Simulation summary

crystal; system; theory; remark; result
the gas-phase dissociative electron attachment e⁻ + BMe3(NCMe) → BMe2(NCMe) + CH3⁻; NCMe: acetonitrile; ωB97M-V//ωB97X-D3(BJ); not checked against measurements; thermochemical onset at 0 K 2.63 eV
GeH₄ adsorbate on a clean TiSi₂(001) substrate (C54 phase); adsorbed as the whole molecule, 0.64 per square nanometre; r2SCAN+rVV10; "partly dissociated, with a bond stretched by over 18%; the thin slab distorts; the surface is metastable, as it has a lower form; at best metastable, as a reacted form is lower in r2SCAN+rVV10"; "q_ads (Bader, net) -0.62 e; adsorbate-induced work function change 0.20 eV"
a-Ta₂O₅ with a surface OH coverage of 4.7 per nm²; HfCl4 adsorbed, simulation cell cross-section 1.27 nm²; r2SCAN+rVV10; "not checked against measurements; one patch of a glass that a learned potential made; the slab has a lower form"; molecular E_ads, negative for exothermic adsorption -2.21 eV
a-InGaZnO₄ at a surface coverage of 6.9 OH/nm²; reaction O-H* + InCl3 → O-InCl2* + HCl (first ligand exchange), slab area 1.16 nm² per cell; rev-vdW-DF2//r2SCAN+rVV10; "r2SCAN+rVV10 missed its lab check on barriers; a lower path may exist; one patch of a glass that a learned potential made"; "ΔE‡ relative to the adsorbed reactants 1.17 eV; energy of the transition state with respect to the infinitely separated reactants -0.73 eV; ΔE‡_rev (adsorbed products → TS) 0.06 eV; largest energy rise from any state to any later state along the reaction coordinate, including product desorption 1.43 eV"
single Mo adatom on the Co(0001) surface alloy with 25 at.% In in the outermost layer; -; RPBE; "the adatom is metastable, as it's lower once it enters or rearranges the surface; the added element's arrangement is assumed"; "d(ad–Co), shortest, most stable site 2.31 Å; vertical distance above the outermost atom of the clean surface, at the minimum-energy site 0.75 Å; Bader charge at the preferred adsorption site 0.19 e; absolute Hirshfeld spin moment of the adatom at its most stable site 0.42 μ_B"
H_i in the interfacial region of SiO₂ on Si(111); d = 2.0 Å from interface 2 into a-SiO₂, bonding: 1 O (q = +1), 1 H (q = -1); r2SCAN; "one site in one model; shallow levels aren't counted; the defect moves or rebonds away from this site"; "equilibrium trap charge state with E_F at E_v of Si 1 e; stable charge state at the Si CBM -1 e"
gas-phase dissociative attachment (e + RhCl(NH₂) → NH₂ + RhCl⁻); -; PBE0-D3(BJ)//ωB97X-D3(BJ); "not checked against measurements; a ground state's spin is unsure"; thermochemical onset at 0 K 0.93 eV
gaseous CHCCC; -; ωB97M-V//ωB97X-D3(BJ); not checked against measurements; IP_ad 9.91 eV
a-MoO₃ with 4.1 OH/nm² (Mo native oxide model); reaction OH* + Hacac → acac* + H2O (Hacac = acetylacetone (enol)), simulation cell cross-section 1.46 nm²; rev-vdW-DF2//r2SCAN+rVV10; "not checked against measurements; one patch of a glass that a learned potential made"; "ΔE_r for forming the adsorbed products from the non-interacting reactants -0.44 eV; reaction energy to the fully separated products, referenced to the separated reactants 0.79 eV; net reaction energy with reactants and products at infinite separation and the surface annealed -0.12 eV; reaction energy for desorption of the gaseous product 1.23 eV"
In-Ga-Zn oxide (amorphous, 2:1:1 metal atomic ratio); "O atom (neighbours Zn at 2.03 Å (which has 3 O), Zn at 2.04 Å (4 O), In at 2.19 Å (5 O), In at 2.23 Å (6 O); 2.52 Å from the defect) at interstitial H (charge -1; as H on metal; nearest metals Zn at 1.7 Å, In at 2.0 Å, Ga at 2.7 Å, In at 3.2 Å and In at 3.3 Å)"; r2SCAN; "such values missed their lab check; a learned potential made the glass; usually not the lowest form at this charge"; "¹⁷O quadrupole coupling C_Q (eQV_zz/h) 1.80 MHz; electric-field-gradient (EFG) asymmetry η 0.54"
Si₃N₄ in non-crystalline form; reaction Si-N + H2 → Si-H + H-N of one molecule with one Si-N bond, bond selected as typical, Si–N distance 1.75 Å, first shell of 4 N for the attacked Si and 3 Si for the leaving N, Si–N–Si angles involving the bond 113°, 123°; transition-state theory on r2SCAN+rVV10; "not checked against measurements; a learned potential made the glass; the attacked bond doesn't fully break; no tunnelling or back reaction"; lg A at 900 °C (prefactor A in s⁻¹, incl. ZPVE contribution) 12.8
hexagonal wurtzite AlN containing scandium on 33.3% of cation sites, arranged as whole columns along [0001]; stress-free Al₃₂Sc₁₆N₄₈ supercell, coherent polarization reversal via the layered hexagonal structure; LDA; not checked against measurements; "polarization switching barrier 65.5 meV per formula unit; E_reversed − E_initial (dopants fixed in place) 0.0 meV per formula unit"